Computed values

At the r2SCAN level, cleavage along the (01-12) plane of Y (space group P6_3/mmc, hexagonal) (remark: this method missed its lab check; a lower, probably false magnetic state was set aside; leaves out plastic flow and lattice trapping) shows a mode I critical stress intensity factor from the Griffith criterion, minimized over crack-front directions of 0.372 MPa m^0.5 and a mode I critical stress intensity factor from the Griffith criterion, maximized over crack-front directions of 0.381 MPa m^0.5. According to r2SCAN, cleavage along the (111) plane of CuBe (space group Pm-3m, cubic) (remark: this method missed its lab check; leaves out plastic flow and lattice trapping) has a mode I critical stress intensity factor from the Griffith criterion, minimized over crack-front directions of 1.03 MPa m^0.5 and a mode I critical stress intensity factor from the Griffith criterion, maximized over crack-front directions of 1.07 MPa m^0.5. According to r2SCAN, cleavage along the (011) plane of TiSi (space group Pnma, orthorhombic) (FeB prototype, axes ordered b < c < a) (remark: this method missed its lab check; r2SCAN probably overstates the clean faces' magnetism; leaves out plastic flow and lattice trapping) has a mode I critical stress intensity factor from the Griffith criterion, minimized over crack-front directions of 1.09 MPa m^0.5 and a mode I critical stress intensity factor from the Griffith criterion, maximized over crack-front directions of 1.10 MPa m^0.5. According to r2SCAN, cleavage on the (11-22) plane of AlN (space group P63mc) (wurtzite structure) (remark: this method missed its lab check; may depend on the slab's thickness; leaves out plastic flow and lattice trapping) has a mode I critical stress intensity factor from the Griffith criterion, minimized over crack-front directions of 1.63 MPa m^0.5 and a mode I critical stress intensity factor from the Griffith criterion, maximized over crack-front directions of 1.64 MPa m^0.5.